Crystal  System  Functional  e²qQ/h of ²⁷Al [MHz]  Quadrupolar asymmetry parameter η<sub>Q</sub>  Spin-up minus spin-down electron count in the atom's Voronoi cell [electrons]  s-orbital spin population in the atom's PAW sphere [electrons]  Integrated p spin density inside the atomic PAW sphere [electrons]  d-orbital spin population in the atom's PAW sphere [electrons]
AlN (aluminium nitride)  S<sub>N</sub>–Si<sub>Al</sub> complex, charge +1, spin 1/2, about Cs symmetry, nucleus: Al with 4 N at 1.88 to 1.94 Å, 2.65 Å from the atom with the most spin, mean of 2 alike  hybrid DFT (HSE06)  3.53  0.53  0.077  -0.001  0.007  0.012